Calculated properties

At the GGA-PBEsol level, Sr/Zr co-doped BaTiO$_{3}$ perovskite (6 Sr replacing Ba and 6 Zr replacing Ti per 8 f.u.) (one quasi-random cell, stress-free, space group Cc) (remark: not checked against measurements) shows a maximum optical phonon frequency at Γ (40-atom cell, LO–TO splitting neglected) of 793 cm⁻¹.